Simulation summary

AlLiSiTe<sub>4</sub> in Pm, No. 6, (001) slab by r²SCAN → surface formation energy 0.19 J m-2
LiTi3S4 in P-3m1, (10-10) surface by r²SCAN → surface formation energy 0.81 J m-2
In<sub>3</sub>Ac in P6<sub>3</sub>/mmc, No. 194, (10-12) slab by r2SCAN+rVV10 → surface formation energy 0.98 J m-2
Ir2Ga2Si in P-3m1, (02-21) surface by GGA-PBEsol → surface formation energy 1.45 J m-2
Sc<sub>5</sub>Si<sub>2</sub>S<sub>3</sub> in C2/m, No. 12, (010) slab by r²SCAN → surface formation energy 0.75 J m-2
Be<sub>3</sub>Ru<sub>2</sub>Ge in P4/mmm, No. 123, (110) slab by GGA-PBEsol → surface formation energy 1.76 J m-2
Fe<sub>2</sub>Cu<sub>2</sub>Y<sub>4</sub>Sr<sub>2</sub>O<sub>13</sub> in C2/c, No. 15, (71-2) slab by r2SCAN+U → surface formation energy 1.10 J m-2
Sn<sub>3</sub>La<sub>2</sub>Pb<sub>3</sub>S<sub>12</sub> in Pmc2<sub>1</sub>, No. 26, (102) slab by r2SCAN+rVV10 (remark: perhaps lowered by a distortion) → surface formation energy 0.61 J m-2
Cr<sub>2</sub>B<sub>5</sub> in P-3m1, No. 164, (01-13) slab by r²SCAN → surface formation energy 2.50 J m-2
Ca2TiGeO6 in R3, (11-20) surface by r²SCAN → surface formation energy 1.01 J m-2
AlMg<sub>2</sub>AgSe<sub>4</sub> in I-42m, No. 121, (102) slab by r2SCAN+rVV10 → surface formation energy 0.62 J m-2
AlGaHgGeAs<sub>4</sub> in P222, No. 16, (201) slab by r²SCAN → surface formation energy 0.65 J m-2